Calculated properties

HSEsol predicts that Cs16Ag7Bi8GaBr48 (R-3) has an energy of formation of -1.24 eV per atom. HSE06 hybrid DFT gives dicalcium ferrite (Ca2Fe2O5) (#164) an energy of formation of -2.30 eV per atom. As measured, Ca2Fe2O5 (Pnma) has a formation enthalpy of -511.3 kcal/mol (298 K). r2SCAN+rVV10 gives SbAs3S4F6 (Pbcm) an energy of formation of -1.38 eV per atom. r2SCAN+U predicts that HfTi2O6 (#60) has an energy of formation of -3.49 eV per atom. r2SCAN meta-GGA predicts that Ca5Y2O8 (Immm) has an energy of formation of -3.34 eV per atom. r2SCAN meta-GGA predicts that Nb7Pd4Pt12Au4 (#12) has an energy of formation of -0.59 eV per atom. r2SCAN+rVV10 gives Bi15TcO8Se16 (#99) an energy of formation of -0.70 eV per atom. r2SCAN+rVV10 predicts that Rb3Ca2F7 (I4/mmm) has an energy of formation of -3.62 eV per atom. r2SCAN meta-GGA predicts that GdLuO3 (#148) has an energy of formation of -3.74 eV per atom. r2SCAN meta-GGA gives BaCeTiN3 (#14) an energy of formation of -1.57 eV per atom. r2SCAN meta-GGA predicts that Nb7Ir22Zn7 (#12) has an energy of formation of -0.52 eV per atom. r2SCAN+rVV10 gives Ag2In2TiTe4 (#132) an energy of formation of -0.32 eV per atom.